First-principles data

According to HISS, Cd on Hf's site in monoclinic HfO2 (P21/c) (net spin 1 μB at charge -1 and 0 μB at charge -2) (remark: one charge is never the lowest (negative U); the host also self-traps holes; such values missed their lab check) has a vertical emission energy for recombination of a valence band hole with the defect in charge state -2 of 0.40 eV and a vertical photoionization energy for hole emission from charge state -1 of 3.05 eV.